r2SCAN molecular dynamics run on hydroxylated α-Al2O3(0001), with 15.3 bridging OH per nm², recoil ejection of H from the surface, kick along the outward normal to the H atom, which has 1 H-O bond to the surface and is outermost, 1.37 nm² cell at 0 K (remark: not checked against measurements) finished: estimated outward kinetic energy of the ejected H atom after a recoil of 5.321 eV = 0.13 eV, estimated outward kinetic energy of the ejected H atom after a recoil of 7.32 eV = 2.21 eV
r2SCAN molecular dynamics run on 4H-SiC(0001), with one OH on each top Si atom, recoil ejection of H from the surface, kick along the outward normal to the H atom, which has 1 H-O bond to the surface and is outermost, 0.98 nm² cell at 0 K (remark: not checked against measurements) finished: estimated outward kinetic energy of the ejected H atom after a recoil of 6.218 eV = 0.18 eV, estimated outward kinetic energy of the ejected H atom after a recoil of 7.769 eV = 1.96 eV